Calculated properties

Within ωB97M-V/SMD//B3LYP-D4 with 12 explicit outer waters and a learned potential's vibrations, the aqueous conversion of [Y(OH)4(H2O)2]⁻ (octahedral, singlet) to [Y(OH)4(H2O)3]⁻ (capped trigonal prismatic, singlet) (balanced by liquid water) (remark: not checked against measurements; unsure by about 10 kJ/mol) is found to have a change in standard Gibbs free energy at 25 °C of 6.0 kJ/mol.

Sb_In in free-standing monolayer InSe was studied in rev-vdW-DF2 (remark: its spin or shape changed in this method; a lower bound, as the guest's own compounds aren't counted; not checked against measurements), where its ΔH_f(q = 0), In-rich, Sb referenced to its elemental solid equals 1.73 eV and its ΔH_f(q = 0), Se-rich, Sb referenced to its elemental solid equals 0.85 eV.

Within transition-state theory on r2SCAN-D4//ωB97M-V, the gas-phase reaction AlH2I → AlH + HI (remark: not checked against measurements; the saddle lies below the separated products) is found to have a log10 of the first-order rate coefficient at the high-pressure limit, in s⁻¹, at 200 °C of -15.1, a log10 of the first-order rate coefficient at the high-pressure limit, in s⁻¹, at 300 °C of -9.7 and a log10 of the first-order rate coefficient at the high-pressure limit, in s⁻¹, at 400 °C of -5.9.

Within RPBE on r2SCAN geometries, an added P atom in a-Ta4N5 (initially placed in the largest voids and relaxed, averaged over sites) (remark: not checked against measurements; a learned potential made the glass) is found to have a dissolution energy relative to bulk P of -0.10 eV.

polar orthorhombic (Pca21) ZrO2 with Ti on 6.25% of the cation sites ((111) film at -2% biaxial strain, one quasi-random Zr30Ti2O64 cell) was studied in LDA (remark: not checked against measurements), where its lattice parameter a equals 5.156 Å, its lattice constant b equals 4.958 Å and its lattice parameter c equals 4.978 Å.

Within HISS, regular O atom near the a-SiO2/a-InGaZnO4 interface (model 2) (0.5 Å into the amorphous InGaZnO4 from interface 2, total charge +1, reaction: O-H → H on another O, sought towards the channel's middle) (remark: one path at one site in one model; not checked against measurements) is found to have a forward reaction barrier of 0.00 eV, a backward barrier of 0.20 eV and a ΔE_rxn of -0.20 eV.

Within transition-state theory on rev-vdW-DF2//r2SCAN+rVV10, the etch step (*Si)2(*SiF)SiF + NH3(g) → (*Si)2(*SiF)Si(NH2) + HF(g) (NH3 replacing F) on Si(100)-(2×1):F with one F per dimer atom (simulation cell of 1.18 nm²) (remark: r2SCAN+rVV10 missed its lab check on barriers; the products lie above the transition state) is found to have a log10 of the elementary-step rate per free surface site in s⁻¹ from the gas at p = 1 Torr and T = 25 °C of 0.7, a log10 of the elementary-step rate per free surface site in s⁻¹ from the gas at p = 1 Torr and T = 250 °C of 1.4, a log10 of the elementary-step rate per free surface site in s⁻¹ from the gas at p = 1 Torr and T = 600 °C of 1.9, a common logarithm of the rate coefficient in s⁻¹ for crossing the barrier from the adsorbed state at 25 °C of 2.6, a common logarithm of the rate coefficient in s⁻¹ for crossing the barrier from the adsorbed state at 250 °C of 6.5 and a common logarithm of the rate coefficient in s⁻¹ for crossing the barrier from the adsorbed state at 600 °C of 8.6.

Within harmonic transition-state theory on r2SCAN+rVV10//rev-vdW-DF2, the surface reaction CHCCHCHCHCHO* + O* ⟶ CHCCHCCHCHO* + OH* on the Ru(0001) slab (remark: the same calculation in rev-vdW-DF2 missed its lab check on barriers) is found to have a log10 of the forward rate constant in site⁻¹ s⁻¹ at 200 °C and unit coverages of -2.9, a log10 of the forward rate constant in site⁻¹ s⁻¹ at 300 °C and unit coverages of -0.1, a log10 of the forward rate constant in site⁻¹ s⁻¹ at 400 °C and unit coverages of 1.9 and a log10 of the reverse rate coefficient in s⁻¹ per surface site at 300 °C, for unit coverages of the reacting species of 2.7.

Within TASK on r2SCAN geometries, ZnO (P63mc) with Mo on 2.78% of the Zn sites (1.2×10²¹ cm⁻³) (periodic array of neutral dopants, at the undoped r2SCAN lattice, site symmetry 3m, no spin-orbit coupling) (remark: not checked against measurements; dopant states pin the Fermi level, so the carrier count is an estimate) is found to have a net magnetisation per impurity atom of 2.4 μB, a magnetisation projected onto the Mo atom of 1.98 μB and a magnetic moment on the ligands of Mo of 0.03 μB.

dissociative electron capture by gaseous MnO2F to give MnO2⁻ and atomic fluorine was studied in r2SCAN-D4//ωB97X-D3(BJ) (remark: not checked against measurements; a ground state's spin is unsure), where its thermochemical threshold at 0 K equals 2.53 eV.

An O atom (bonded to 1 Ga and 3 Zn; 2.96 Å from the defect) at an O vacancy (charge 0; the missing O was bonded to 1 In, 1 Ga and 1 Zn; nearest metals In at 1.9 Å, Zn at 2.0 Å, Ga at 2.0 Å, Zn at 3.2 Å and Zn at 3.3 Å) in amorphous In-Ga-Zn oxide (In:Ga:Zn = 1:1:4) was studied in HSE06 on r2SCAN geometries (remark: such values missed their lab check; a learned potential made the glass; it may ionize in a larger cell), where its NQCC C_Q for ¹⁷O equals 1.90 MHz.

the gas-phase dissociation tBu → CMe2 + CH3 (parent molecule: tert-butyl radical) was studied in B2GP-PLYP-D3(BJ)//ωB97X-D3(BJ) (remark: not checked against measurements; a ground state's spin is unsure), where its bond dissociation energy at 0 K equals 4.03 eV.

Within ωB97M-V/C-PCM//B3LYP-D4, the aqueous cleavage of the Si-O bond of Si(OH)2-O in the ring Si(OH)2O(Si(OH)2O) (a cluster model of strained SiO2) by HF with H3O⁺ (associative mechanism, 3 additional explicit waters, preformed etchant complex at 1 mol/L) (remark: this method missed its lab check) is found to have a ΔG of the reactant complex vs. separated reactants (25 °C) of 30.3 kJ/mol, a ΔG‡(TS1) relative to separated reactants (Si–F formation + 2 H transfers, 25 °C) of 31.1 kJ/mol, a relative Gibbs energy of intermediate 1 (adduct, 25 °C, separated reactants = 0) of -11.8 kJ/mol, a Gibbs free energy change from the separated reactants to the second intermediate, an adduct, at 25 °C of -8.8 kJ/mol and a Gibbs free energy of the product complex relative to the separated reactants at 25 °C of -90.3 kJ/mol.

gaseous InCl2 (name: indium dichloride) was studied in binary-encounter-Bethe (BEB) theory on Hartree-Fock orbitals with an ωB97M-V threshold (remark: not checked against measurements), where its total electron-impact ionization cross section Q_ion(70 eV) equals 10.1 Å², its total electron-impact ionization cross section Q_ion(100 eV) equals 9.73 Å², its total electron-impact ionization cross section Q_ion(200 eV) equals 7.75 Å², its total electron-impact ionization cross section Q_ion(500 eV) equals 4.63 Å² and its total electron-impact ionization cross section Q_ion(1000 eV) equals 2.84 Å².

the reaction Ga(AsH3)(g) + e⁻ → Ga⁻(g) + AsH3⁺(g) + e⁻ was studied in r2SCAN-D4//ωB97X-D3(BJ) (remark: not checked against measurements; an atom's spin-orbit lowering may be too small), where its thermochemical threshold at 0 K equals 9.57 eV.

Within PBEsol, the polar Pca2₁ phase of HfO2 with 6.25 cat.% Si (zero external stress, random alloy modelled by one Hf30Si2O64 SQS) (remark: not checked against measurements) is found to have a lattice parameter a of 5.265 Å, a lattice constant b of 4.988 Å and a lattice parameter c of 5.015 Å.

Within ωB97M-V//ωB97X-D3(BJ), dissociative electron attachment to gas-phase Mo(CO)2(PH3) producing Mo(CO)2⁻ and PH3 (remark: not checked against measurements) is found to have a thermochemical threshold at 0 K of 0.67 eV.

an extra Rh atom in amorphous Al2O3 (charge 0, mean over cells' lowest sites) was studied in r2SCAN (remark: a learned potential made the glass), where its Bader effective charge of Rh, positive for electron loss equals -0.12 e and its net spin moment equals 1 μB.

The F_O–V_O pair in m-HfO2 (O sites with 4 Hf ligands, mean bond length 2.20 Å, and 3 Hf ligands, mean bond length 2.08 Å, net spin moment 0 μB when the charge is +1 and 1 μB when it is 0) was studied in DD-r2SCAN + one-dimensional multiphonon theory with HSE06 coupling (remark: from an extrapolated curve; near or past the s-wave limit, so it only shows fast capture; such values missed their lab check badly, and real capture can be far faster), where its direct non-radiative multiphonon capture cross-section for electrons at room temperature, defect initially in charge state +1 equals 1.1e-13 cm².

Within ωB97M-V/SMD//B3LYP-D4, the fifth transition state in the aqueous cleavage of the Si-N bond of Si(NH2)3-NHBH2 (a cluster model of SiBN) by HF with H3O⁺ (3 further explicit waters, etchant at 1 mol/L, its parts already together, associative path; at this point: Si-N breaks and 2 H transfers) is found to have a Si(central)–N(leaving) Wiberg index of 0.17, an IAO net charge q(Si) of the central atom of 1.84 e and a partial charge on the leaving nitrogen from intrinsic atomic orbital analysis of -0.81 e.

Within rev-vdW-DF2 with HSE06 band edges, Cl_i in 2H-MoTe2 (Δμ_i = 0 for all elements, relative to the elemental phases) (remark: a lower state may be missing; not converged with the cell's size; not checked against measurements) is found to have a formation energy (E_F = E_g/2) of 0.84 eV and an energetically most favorable charge state, Fermi level halfway between VBM and CBM of -1 e.

the wet-etch step in which aqueous Cl⁻ breaks the W-O bond of the WO3 cluster model WO2(OH)-OWO2OH (explicit solvation by 3 further H2O, 1 mol dm⁻³ etchant, mechanism in which the metal first coordinates the new ligand) was studied in PBE0-D3(BJ)/SMD//B3LYP-D4 (remark: this method missed its lab check; the change with temperature is unreliable; the metal has fewer neighbors than in many solids, so may react far more easily than its film; the metal may hold too few waters; ωB97M-V's barriers on metals are below measured ones; forms with a further bridge, which can be much lower, were left out), where its log10 of the Eyring rate constant per bond (s⁻¹) at 80 °C and 1 M etchant equals 7.0.

Within PBEsol, vacancy-compensated Al-doped HfO2 in the antipolar Pbca structure, 6.25% Al on cation sites, 1.56% V_O on O sites (film constrained in plane to the (001) net of the polar phase, biaxially strained by +1%, own lowest-energy orientation, alloy modeled by one Hf30Al2O63 SQS) (remark: not checked against measurements) is found to have a shortest cell edge in the pseudocubic setting of 4.938 Å, an intermediate pseudocubic lattice constant of 5.048 Å and a longest pseudocubic lattice constant of 5.271 Å.

Gd-substituted polar orthorhombic Hf0.5Zr0.5O2 with Gd on 12.5% of cation sites and 3.12% of the O sites vacant to compensate it (single-domain (111) epitaxial film at +2% in-plane biaxial strain, single Hf14Zr14Gd4O62 SQS, 1 ∥ long axis, 3 ∥ polarization defined relative to the fluorite phase) was studied in r2SCAN (remark: not checked against measurements; the polar phase is strongly distorted), where its stiffness tensor element c44 equals 59 GPa, its stiffness tensor element c55 equals 34 GPa and its stiffness tensor element c66 equals 61 GPa.